r2SCAN predicts that orthorhombic SrMg2MoN4 (Pmn21) has a highest phonon frequency ω_max of 905 cm⁻¹, a maximum longitudinal phonon frequency at the Gamma point of 905 cm⁻¹, a ⟨ω_ph⟩ of 383 cm⁻¹, a Debye temperature Θ_D based on the mean phonon frequency ⟨ω⟩ of 735 K, a largest phonon band gap of 119 cm⁻¹ and a zero-point energy correction of 71.3 meV/atom.
r2SCAN+rVV10 gives InSbS (Cm) a highest phonon frequency ω_max of 325 cm⁻¹, a maximum longitudinal phonon frequency at the Gamma point of 322 cm⁻¹, a ⟨ω_ph⟩ of 150 cm⁻¹, a Debye temperature Θ_D based on the mean phonon frequency ⟨ω⟩ of 288 K, a largest phonon band gap of 26 cm⁻¹ and a zero-point energy correction of 27.9 meV/atom.
r2SCAN+rVV10 gives triclinic NaSn(C2O4)F·H2O (P-1) a highest phonon frequency ω_max of 3665 cm⁻¹, a maximum longitudinal phonon frequency at the Gamma point of 3665 cm⁻¹, a ⟨ω_ph⟩ of 687 cm⁻¹, a Debye temperature Θ_D based on the mean phonon frequency ⟨ω⟩ of 1318 K, a largest phonon band gap of 1683 cm⁻¹ and a zero-point energy correction of 127.7 meV/atom.
r2SCAN+rVV10 gives orthorhombic K3ScP2 (Ibam) a highest phonon frequency ω_max of 351 cm⁻¹, a maximum longitudinal phonon frequency at the Gamma point of 351 cm⁻¹, a ⟨ω_ph⟩ of 158 cm⁻¹, a Debye temperature Θ_D based on the mean phonon frequency ⟨ω⟩ of 303 K, a largest phonon band gap of 26 cm⁻¹ and a zero-point energy correction of 29.4 meV/atom.
r2SCAN gives orthorhombic CoSbS3 (Pnma) a highest phonon frequency ω_max of 379 cm⁻¹, a ⟨ω_ph⟩ of 228 cm⁻¹, a Debye temperature Θ_D based on the mean phonon frequency ⟨ω⟩ of 438 K, a largest phonon band gap of 0 cm⁻¹, a zero-point energy correction of 42.4 meV/atom and a specific isochoric heat capacity c_v at T = 298 K of 0.402 kJ/(kg K).
r2SCAN+rVV10 predicts that triclinic C16H20CaO12P2 (P-1) has a highest phonon frequency ω_max of 3565 cm⁻¹, a maximum longitudinal phonon frequency at the Gamma point of 3559 cm⁻¹, a ⟨ω_ph⟩ of 1065 cm⁻¹, a Debye temperature Θ_D based on the mean phonon frequency ⟨ω⟩ of 2042 K, a largest phonon band gap of 1043 cm⁻¹ and a zero-point energy correction of 198.0 meV/atom.
r2SCAN+rVV10 predicts that chalcopyrite lithium gallium telluride (I-42d) has a highest phonon frequency ω_max of 345 cm⁻¹, a maximum longitudinal phonon frequency at the Gamma point of 345 cm⁻¹, a ⟨ω_ph⟩ of 168 cm⁻¹, a Debye temperature Θ_D based on the mean phonon frequency ⟨ω⟩ of 323 K, a largest phonon band gap of 84 cm⁻¹ and a zero-point energy correction of 31.3 meV/atom.
r2SCAN predicts that rhombohedral CdZn4Se5 (R3m) has a highest phonon frequency ω_max of 245 cm⁻¹, a maximum longitudinal phonon frequency at the Gamma point of 245 cm⁻¹, a ⟨ω_ph⟩ of 146 cm⁻¹, a Debye temperature Θ_D based on the mean phonon frequency ⟨ω⟩ of 281 K, a largest phonon band gap of 0 cm⁻¹ and a zero-point energy correction of 27.2 meV/atom.
r2SCAN predicts that orthorhombic MgCdPu2O8 (Cmmm) has a highest phonon frequency ω_max of 769 cm⁻¹, a maximum longitudinal phonon frequency at the Gamma point of 768 cm⁻¹, a ⟨ω_ph⟩ of 314 cm⁻¹, a Debye temperature Θ_D based on the mean phonon frequency ⟨ω⟩ of 603 K, a largest phonon band gap of 0 cm⁻¹ and a zero-point energy correction of 58.5 meV/atom.
r2SCAN gives orthorhombic MgNiGe (Pnma) a highest phonon frequency ω_max of 305 cm⁻¹, a ⟨ω_ph⟩ of 187 cm⁻¹, a Debye temperature Θ_D based on the mean phonon frequency ⟨ω⟩ of 358 K, a largest phonon band gap of 0 cm⁻¹, a zero-point energy correction of 34.7 meV/atom and a specific isochoric heat capacity c_v at T = 298 K of 0.446 kJ/(kg K).
r2SCAN gives triclinic DyCoSn2 (P-1) a highest phonon frequency ω_max of 261 cm⁻¹, a ⟨ω_ph⟩ of 128 cm⁻¹, a Debye temperature Θ_D based on the mean phonon frequency ⟨ω⟩ of 245 K, a largest phonon band gap of 29 cm⁻¹, a zero-point energy correction of 23.8 meV/atom and a specific isochoric heat capacity c_v at T = 298 K of 0.209 kJ/(kg K).
r2SCAN+rVV10 gives olivine-type Ca2SnS4 a highest phonon frequency ω_max of 406 cm⁻¹, a maximum longitudinal phonon frequency at the Gamma point of 406 cm⁻¹, a ⟨ω_ph⟩ of 201 cm⁻¹, a Debye temperature Θ_D based on the mean phonon frequency ⟨ω⟩ of 385 K, a largest phonon band gap of 36 cm⁻¹ and a zero-point energy correction of 37.4 meV/atom.
r2SCAN gives Na2PtSe2 (Cmc21) a highest phonon frequency ω_max of 237 cm⁻¹, a maximum longitudinal phonon frequency at the Gamma point of 234 cm⁻¹, a ⟨ω_ph⟩ of 139 cm⁻¹, a Debye temperature Θ_D based on the mean phonon frequency ⟨ω⟩ of 266 K, a largest phonon band gap of 0 cm⁻¹ and a zero-point energy correction of 25.8 meV/atom.
r2SCAN gives half-Heusler DyNiBi a highest phonon frequency ω_max of 179 cm⁻¹, a maximum longitudinal phonon frequency at the Gamma point of 177 cm⁻¹, a ⟨ω_ph⟩ of 122 cm⁻¹, a Debye temperature Θ_D based on the mean phonon frequency ⟨ω⟩ of 234 K, a largest phonon band gap of 0 cm⁻¹ and a zero-point energy correction of 22.7 meV/atom.
r2SCAN+U predicts that triclinic CrTi6O12 (P-1) has a highest phonon frequency ω_max of 745 cm⁻¹, a maximum longitudinal phonon frequency at the Gamma point of 741 cm⁻¹, a ⟨ω_ph⟩ of 393 cm⁻¹, a Debye temperature Θ_D based on the mean phonon frequency ⟨ω⟩ of 754 K, a largest phonon band gap of 0 cm⁻¹ and a zero-point energy correction of 73.1 meV/atom.
r2SCAN+U predicts that Ti2VO6 (Pnnm) has a highest phonon frequency ω_max of 823 cm⁻¹, a ⟨ω_ph⟩ of 396 cm⁻¹, a Debye temperature Θ_D based on the mean phonon frequency ⟨ω⟩ of 760 K, a largest phonon band gap of 25 cm⁻¹, a zero-point energy correction of 73.6 meV/atom and a specific isochoric heat capacity c_v at T = 298 K of 0.677 kJ/(kg K).
r2SCAN gives triclinic Sr2Sc2(B2O5)(BO3)2 (P-1) a highest phonon frequency ω_max of 1489 cm⁻¹, a maximum longitudinal phonon frequency at the Gamma point of 1489 cm⁻¹, a ⟨ω_ph⟩ of 510 cm⁻¹, a Debye temperature Θ_D based on the mean phonon frequency ⟨ω⟩ of 979 K, a largest phonon band gap of 182 cm⁻¹ and a zero-point energy correction of 94.9 meV/atom.
r2SCAN+rVV10 gives triclinic YPSe2S2 (P-1) a highest phonon frequency ω_max of 610 cm⁻¹, a maximum longitudinal phonon frequency at the Gamma point of 610 cm⁻¹, a ⟨ω_ph⟩ of 219 cm⁻¹, a Debye temperature Θ_D based on the mean phonon frequency ⟨ω⟩ of 420 K, a largest phonon band gap of 112 cm⁻¹ and a zero-point energy correction of 40.7 meV/atom.
r2SCAN+U gives triclinic AgMoF6 (P-1) a highest phonon frequency ω_max of 708 cm⁻¹ and a maximum longitudinal phonon frequency at the Gamma point of 708 cm⁻¹.
r2SCAN predicts that orthorhombic barium antimonate (Fddd) has a highest phonon frequency ω_max of 709 cm⁻¹.
r2SCAN+U predicts that rhombohedral TiVO3 (R-3) has a highest phonon frequency ω_max of 692 cm⁻¹, a maximum longitudinal phonon frequency at the Gamma point of 677 cm⁻¹, a ⟨ω_ph⟩ of 378 cm⁻¹, a Debye temperature Θ_D based on the mean phonon frequency ⟨ω⟩ of 725 K, a largest phonon band gap of 18 cm⁻¹ and a zero-point energy correction of 70.2 meV/atom.
r2SCAN predicts that orthorhombic In2Ga3P3S3 (Pmm2) has a highest phonon frequency ω_max of 395 cm⁻¹, a maximum longitudinal phonon frequency at the Gamma point of 395 cm⁻¹, a ⟨ω_ph⟩ of 223 cm⁻¹, a Debye temperature Θ_D based on the mean phonon frequency ⟨ω⟩ of 428 K, a largest phonon band gap of 17 cm⁻¹ and a zero-point energy correction of 41.5 meV/atom.
r2SCAN gives tetragonal CrBe12 (I4/mmm) a highest phonon frequency ω_max of 906 cm⁻¹, a ⟨ω_ph⟩ of 501 cm⁻¹, a Debye temperature Θ_D based on the mean phonon frequency ⟨ω⟩ of 961 K, a largest phonon band gap of 0 cm⁻¹, a zero-point energy correction of 93.1 meV/atom and a specific isochoric heat capacity c_v at T = 298 K of 1.27 kJ/(kg K).
r2SCAN predicts that Ga4SnO7 (Pmn21) has a highest phonon frequency ω_max of 839 cm⁻¹, a maximum longitudinal phonon frequency at the Gamma point of 839 cm⁻¹, a ⟨ω_ph⟩ of 361 cm⁻¹, a Debye temperature Θ_D based on the mean phonon frequency ⟨ω⟩ of 693 K, a largest phonon band gap of 133 cm⁻¹ and a zero-point energy correction of 67.2 meV/atom.
r2SCAN+U gives Li6VCl8 Suzuki phase a highest phonon frequency ω_max of 398 cm⁻¹, a ⟨ω_ph⟩ of 193 cm⁻¹, a Debye temperature Θ_D based on the mean phonon frequency ⟨ω⟩ of 370 K, a largest phonon band gap of 0 cm⁻¹, a zero-point energy correction of 35.9 meV/atom and a specific isochoric heat capacity c_v at T = 298 K of 0.919 kJ/(kg K).
r2SCAN+rVV10 gives monoclinic As2TeSe2 (C2/m) a highest phonon frequency ω_max of 247 cm⁻¹, a maximum longitudinal phonon frequency at the Gamma point of 246 cm⁻¹, a ⟨ω_ph⟩ of 127 cm⁻¹, a Debye temperature Θ_D based on the mean phonon frequency ⟨ω⟩ of 243 K, a largest phonon band gap of 0 cm⁻¹ and a zero-point energy correction of 23.5 meV/atom.
r2SCAN+rVV10 gives tetragonal Mg4TeSe2S (P-4m2) a highest phonon frequency ω_max of 369 cm⁻¹, a maximum longitudinal phonon frequency at the Gamma point of 368 cm⁻¹, a ⟨ω_ph⟩ of 197 cm⁻¹, a Debye temperature Θ_D based on the mean phonon frequency ⟨ω⟩ of 378 K, a largest phonon band gap of 32 cm⁻¹ and a zero-point energy correction of 36.7 meV/atom.
r2SCAN+U gives Ca3MgMnO6 (R-3c) a highest phonon frequency ω_max of 681 cm⁻¹, a maximum longitudinal phonon frequency at the Gamma point of 681 cm⁻¹, a ⟨ω_ph⟩ of 349 cm⁻¹, a Debye temperature Θ_D based on the mean phonon frequency ⟨ω⟩ of 670 K, a largest phonon band gap of 0 cm⁻¹ and a zero-point energy correction of 64.9 meV/atom.
r2SCAN predicts that monoclinic Cu2Al2TeSe3 (C2) has a highest phonon frequency ω_max of 374 cm⁻¹, a maximum longitudinal phonon frequency at the Gamma point of 374 cm⁻¹, a ⟨ω_ph⟩ of 178 cm⁻¹, a Debye temperature Θ_D based on the mean phonon frequency ⟨ω⟩ of 342 K, a largest phonon band gap of 114 cm⁻¹ and a zero-point energy correction of 33.2 meV/atom.
r2SCAN gives cubic Mg4B6O12S (I-43m) a highest phonon frequency ω_max of 1169 cm⁻¹, a maximum longitudinal phonon frequency at the Gamma point of 1157 cm⁻¹, a ⟨ω_ph⟩ of 594 cm⁻¹, a Debye temperature Θ_D based on the mean phonon frequency ⟨ω⟩ of 1139 K, a largest phonon band gap of 0 cm⁻¹ and a zero-point energy correction of 110.5 meV/atom.
r2SCAN gives cubic Y5Mg24 (I-43m) a highest phonon frequency ω_max of 287 cm⁻¹, a ⟨ω_ph⟩ of 168 cm⁻¹, a Debye temperature Θ_D based on the mean phonon frequency ⟨ω⟩ of 323 K, a largest phonon band gap of 28 cm⁻¹, a zero-point energy correction of 31.3 meV/atom and a specific isochoric heat capacity c_v at T = 298 K of 0.662 kJ/(kg K).
r2SCAN predicts that trigonal LaHfNbO6 (P-31c) has a highest phonon frequency ω_max of 728 cm⁻¹, a ⟨ω_ph⟩ of 338 cm⁻¹, a Debye temperature Θ_D based on the mean phonon frequency ⟨ω⟩ of 649 K, a largest phonon band gap of 42 cm⁻¹, a zero-point energy correction of 62.9 meV/atom and a specific isochoric heat capacity c_v at T = 298 K of 0.345 kJ/(kg K).